wurtzite ZnO (space group P63mc), C on O's site, charge +1, spin 3/2, about C3v symmetry, nucleus: Zn with 4 O at 1.97 Å, 3.24 Å from the atom with the most spin
functional: r2SCAN on HSE06 geometries
remark: this charge is never the stable one; the isotropic part lacks core polarization
a_iso(⁶⁷Zn): -2.06 MHz
⁶⁷Zn anisotropic hyperfine constant b (A∥ = a + 2b): 0.11 MHz